* free-standing (101) slab of polar orthorhombic (Pca21) HfO2 with 4 cation layers, polar along c, added OH⁻/H⁺ ion pairs at 1 per 36 Å² cell, anion on the positive face and cation on the negative: HSE06 on r2SCAN+rVV10 geometries (remark: not checked against measurements; the bare film is only metastable; sensitive to the arrangement of H) ionization energy shift with respect to the bare film (referenced to the bulk band edge, average of both faces) 0.01 eV
* freestanding ZrO2 membrane with (010) faces and 6 cation layers, derived from the antipolar orthorhombic Pbca polymorph, Miller indices referred to a 10.1 × 5.3 × 5.1 Å cell, 2 HF adsorbed per 51 Å² surface cell on each side: r2SCAN+rVV10 (remark: not checked against measurements; the bare film is only metastable; sensitive to the arrangement of H) ionization energy shift with respect to the bare film (referenced to the bulk band edge, average of both faces) -1.12 eV